Compound, Symmetry, Method, Result
Mn3Pd, "Pm-3n, no. 223", DFT-r2SCAN, volume 14.8 Å³/atom
Ba2Sr4NiCoFeMo3O18, "P3, no. 143", DFT-r2SCAN, formation energy -2.54 eV/atom
LaTi3NbN5, Pmmn, DFT-r2SCAN, bulk modulus 237 GPa
Ca3Sc4O9, "Amm2, no. 38", DFT-r2SCAN, magnetic moment 0.00 μB/atom